Calculations on Mg3Zn2Se5 (I-4m2) with r²SCAN+D3(BJ) yield an E<sub>f</sub> of -1.2 eV atom⁻¹. Calculations on SrGeCl (R-3m, #166) with PET-MAD-S 1.6 (machine-learned potential) yield an E<sub>f</sub> of -1.7 eV atom⁻¹. Calculations on ordered Sn<sub>0.375</sub>Ge<sub>0.25</sub>Si<sub>0.375</sub> (Cm, #8) with DFT-LDA yield an E<sub>f</sub> of 0.1 eV atom⁻¹. With optB88-vdW, we obtain for ordered PtSe<sub>0.75</sub>S<sub>1.25</sub> (Pm, #6) (remark: doubtful: it includes the strain energy of another functional's geometry) an E<sub>f</sub> of -0.4 eV atom⁻¹. Calculations on In<sub>4</sub>NP<sub>2</sub>Bi (Pmm2, #25) with r²SCAN yield an E<sub>f</sub> of 0.0 eV atom⁻¹. Calculations on Sr<sub>2</sub>OsGa (R3m, #160) with vdW-DF-cx yield an E<sub>f</sub> of 0.0 eV atom⁻¹. With MACE-MPA-0 (machine-learned potential), we obtain for pyrite-type GeO<sub>2</sub> an E<sub>f</sub> of -1.6 eV atom⁻¹. In the lab, GeO2 (phase not stated) shows a formation enthalpy of -580 kJ/mol (298 K). With RPA@r²SCAN, we obtain for BeSe (P-3m1, #164) an E<sub>f</sub> of -0.9 eV atom⁻¹. Calculations on NbRuIrCo (Pmmm, #47) with PET-OMat-S (machine-learned potential) yield an E<sub>f</sub> of -0.3 eV atom⁻¹. With DFT-LDA, we obtain for Na<sub>3</sub>HF<sub>2</sub> (P-3m1, #164) an E<sub>f</sub> of -2.0 eV atom⁻¹. Calculations on Cs<sub>2</sub>CaH<sub>4</sub> (I4/mmm, #139) with TPSS yield an E<sub>f</sub> of -0.4 eV atom⁻¹. Calculations on ordered Mg<sub>0.5</sub>Cd<sub>0.25</sub>Zn<sub>0.25</sub>S (R3m, #160) with PBEsol+D3(BJ) yield an E<sub>f</sub> of -1.2 eV atom⁻¹. With DFT-LDA, we obtain for PtAl (P3m1, #156) (remark: doubtful: it includes the strain energy of another functional's geometry) an E<sub>f</sub> of -0.6 eV atom⁻¹. In experiments on PtAl (P213), the formation enthalpy is -47.95 kcal/mol (298 K). Calculations on V<sub>3</sub>C<sub>2</sub>Si (P6<sub>3</sub>/mmc, #194) with vdW-DF2 yield an E<sub>f</sub> of -0.4 eV atom⁻¹. Calculations on Ge<sub>3</sub>SeTe<sub>2</sub> (C2/c, #15) with HSE (remark: doubtful: it includes the strain energy of another functional's geometry) yield an E<sub>f</sub> of 0.0 eV atom⁻¹. With GGA-PBEsol, we obtain for LiScSe<sub>2</sub> (R-3m, #166) an E<sub>f</sub> of -1.6 eV atom⁻¹. Calculations on Mo6SnPt (Pm-3) with PET-OMAD-S (machine-learned potential) yield an E<sub>f</sub> of -0.1 eV atom⁻¹. With PET-OMat-S (machine-learned potential), we obtain for AuNi2Sn (P4/mmm) an E<sub>f</sub> of -0.1 eV atom⁻¹. Calculations on Mg<sub>3</sub>PCl<sub>3</sub> (Pm, #6) with PET-OMat-S (machine-learned potential) yield an E<sub>f</sub> of -1.4 eV atom⁻¹. With GGA-PBEsol, we obtain for Cd<sub>2</sub>PbSiPAs<sub>3</sub> (P1, #1) an E<sub>f</sub> of 0.0 eV atom⁻¹. Calculations on Li<sub>2</sub>GeTe<sub>3</sub> (Imm2, #44) with HSE yield an E<sub>f</sub> of -0.6 eV atom⁻¹. With GAM, we obtain for CaZn<sub>2</sub>SnSi (I-4m2, #119) an E<sub>f</sub> of 0.1 eV atom⁻¹. With r²SCAN, we obtain for LiNaSO<sub>4</sub> (I-4, #82) an E<sub>f</sub> of -2.0 eV atom⁻¹. Calculations on Ta<sub>3</sub>Ir (Pm-3n, #223) with DFT-LDA yield an E<sub>f</sub> of -0.5 eV atom⁻¹. Calculations on SrPtAs (I4<sub>1</sub>md, #109) with r²SCAN yield an E<sub>f</sub> of -1.2 eV atom⁻¹. Calculations on CdCaTe<sub>2</sub> (P4/mmm, #123) with GGA-PBEsol yield an E<sub>f</sub> of -0.9 eV atom⁻¹. With SevenNet-0 (machine-learned potential), we obtain for Zr<sub>3</sub>Mo (Immm, #71) (remark: doubtful: it relaxed to a cell whose proportions differ from the given one's by over 8%) an E<sub>f</sub> of 0.0 eV atom⁻¹. With MS1, we obtain for NaGaSnO<sub>4</sub> (I-4, #82) an E<sub>f</sub> of -1.7 eV atom⁻¹. With DFT-LDA, we obtain for Li<sub>2</sub>Ba<sub>2</sub>ZrSe<sub>3</sub>S<sub>2</sub> (C2/m, #12) (remark: doubtful: it includes the strain energy of another functional's geometry) an E<sub>f</sub> of -1.7 eV atom⁻¹. With GGA-PBEsol, we obtain for BaAuO<sub>2</sub> (C2/m, #12) an E<sub>f</sub> of -1.5 eV atom⁻¹. With BEEF-vdW, we obtain for inverse Heusler Fe<sub>2</sub>CoSi an E<sub>f</sub> of -0.4 eV atom⁻¹. With r²SCAN, we obtain for Sc<sub>3</sub>Pd<sub>2</sub>Zn<sub>3</sub>Si (P-62m, #189) an E<sub>f</sub> of -0.7 eV atom⁻¹.